At the LAK on r2SCAN geometries level, an O atom (bonded to 1 In and 3 Ga; 3.72 Å from the defect) at interstitial H (charge +1; as a hydroxyl; nearest metals Ga at 2.4 Å, Zn at 2.5 Å, Zn at 2.6 Å, In at 2.9 Å and Zn at 2.9 Å) in amorphous InGaZnO4 (cooled at 270 K/ps) (remark: such values missed their lab check; a learned potential made the glass; includes a lasting rearrangement of the glass) shows an oxygen-17 quadrupolar coupling C_Q of -2.55 MHz.